DFT results

1. Sn2GeTe3 in P31: strained cells' stresses (r²SCAN) longitudinal elastic constant supplied to AMSET 57 GPa
2. GeTe2S8O18F6 in P-1: the Bethe-Salpeter equation (on r²SCAN's bands) lowest singlet exciton binding energy from the Bethe–Salpeter equation 1.482 eV, first bright exciton energy above S$_{1}$ 0.000 meV, offset above S$_{1}$ of the lowest singlet exciton that is not optically dark 0.000 meV, first bright exciton's total oscillator strength 0.29 per nm³, oscillator strength of the first bright exciton along its strongest polarization direction 0.9 per nm³, E(S$_{1}$) − E(T$_{1}$) 1645.6 meV
3. Li2Mn(CO3)F2 in Pbam: HSE06 theoretical direct gap E$_{g}$^dir 5.76 eV
4. Bi$_{2}$Ti$_{2}$O$_{7}$ in Cc: r²SCANh total magnetic moment per atom 0.0 μ_B/atom
5. SrPtIr$_{2}$O$_{6}$ in Cmmm: r2SCAN total magnetic moment per atom 0.0 μ_B/atom
6. HgSn$_{8}$ in Pmm2, temperature: 300: r²SCAN+rVV10 lattice thermal conductivity along the most conductive direction at 300 K (BTE, r2SCAN) 2.38 W/m-K, lattice contribution to the thermal conductivity at 300 K (directional average, single isotope per element, r2SCAN + BTE) 1.57 W/m-K, relative weight of four-phonon processes in the scattering of heat-conducting phonons at 300 K from r2SCAN with van der Waals interactions 27 %, mean free path above which phonons carry half of the heat at 300 K (Boltzmann transport, r²SCAN) 12.4 nm, aa component of the lattice thermal conductivity tensor at 300 K (BTE with r2SCAN force constants) 0.74 W/m-K, b-axis lattice thermal conductivity at 300 K from the Boltzmann transport equation with r2SCAN 2.38 W/m-K
7. Pd$_{3}$SeS$_{2}$ in P4$_{2}$/mmc: r²SCAN+rVV10 formation energy from the elements -0.4 eV atom⁻¹
8. CaCu$_{2}$NiV$_{2}$O$_{8}$(OH)$_{2}$ in P2$_{1}$: r2SCAN shear modulus G 41 GPa, elastic modulus 106 GPa
9. Ca$_{4}$SbBr$_{5}$ in I4$_{1}$/amd: r²SCAN+rVV10 (remark: without LO-TO splitting) highest Γ-point phonon frequency 250 1/cm
10. Sc$_{6}$O$_{5}$N in P4/mmm, (001)-oriented surface: r2SCAN γ$_{surf}$ 1.0 J/m²
11. Y$_{2}$Zr$_{3}$Ru$_{2}$ in C2/c, (100)-oriented surface: r2SCAN γ$_{surf}$ 1.2 J/m²
12. Hf$_{2}$TiPt$_{3}$Zn$_{3}$ in Cmcm: r2SCAN shear modulus G 57 GPa, elastic modulus 155 GPa
13. SrZnI$_{4}$ in Pnma: r²SCAN+rVV10 total magnetic moment per atom 0.0 μ_B/atom
14. Hf$_{5}$ZrN$_{4}$ in C2/m: r2SCAN width of the energy window where the principal components of Re ε differ in sign 0.00 eV, CIELAB chroma C*$_{ab}$ 3, lightness L* 79, a* (+ red, − green) 1, colour coordinate b* 3, lowest principal plasma energy 2.70 eV
15. Ba2SrOs3Ir3B6 in I-4m2: r2SCAN total magnetic moment per atom 0.0 μ_B/atom
16. AgMgHgAlO4 in P2/m: r²SCAN with independent particles and HSE06's gap, at 589 nm birefringence at 589 nm (if below the direct band gap) 0.092, refractive index n at 589 nm (below the direct band gap) 2.54
17. NiCr$_{2}$O$_{7}$ in P2$_{1}$/c, temperature: 300: r²SCAN+U r2SCAN+U BTE 4ph share of heat-carrying phonon scattering at T = 300 K 20.1 %, thermal-conductivity-weighted median phonon mean free path Λ$_{50}$ at 300 K (Boltzmann transport, r2SCAN with Hubbard U) 41.6 nm
18. Ta$_{2}$Nb$_{2}$V$_{7}$Ge in R$\bar{3}$m: r2SCAN total magnetic moment per atom 0.0 μ_B/atom
19. LiAlGe$_{6}$ in P$\bar{1}$, (031)-oriented surface: r²SCAN+rVV10 γ$_{surf}$ 1.1 J/m²
20. LiMg$_{6}$B$_{2}$ in P$\bar{6}$m2, spin-orbit: if heavy: r2SCAN logarithmic average phonon frequency ω$_{log}$ in r2SCAN, including any spin-orbit correction 33.8 meV, r2SCAN London penetration depth λ$_{L}$ in the clean limit, including any SOC correction 46 nm, clean-limit coherence length (r2SCAN, with any SOC correction) 6800 nm, spread of the SC gap Δ(k) over the FS (r2SCAN, incl. any SOC correction) 645 %, λ⟨ω²⟩ (r2SCAN, with any SOC correction) 725 meV²
21. PtZn$_{4}$ in Cm, (110)-oriented surface: r2SCAN γ$_{surf}$ 1.2 J/m²
22. MnSi in P4/mmm: r2SCAN formation energy from the elements -0.2 eV atom⁻¹; vs observed: MnSi (P213): formation enthalpy = -60.2 kJ/mol
23. Fe$_{5}$IrB$_{2}$ in Amm2, (110)-oriented surface: r2SCAN γ$_{surf}$ 2.5 J/m²
24. La2BiTe3 in P-4m2, (111) surface: r²SCAN+rVV10 WF 4.1 eV